With r2SCAN, we obtain for ErCoC2 in Amm2, no. 38 a vibrational free energy at 50 K of 75 meV per atom, a vibrational free energy at 100 K of 73 meV per atom, a vibrational free energy at 200 K of 63 meV per atom, a vibrational free energy at 298 K of 46 meV per atom, a vibrational free energy at 600 K of -42 meV per atom and a vibrational free energy at 1000 K of -212 meV per atom.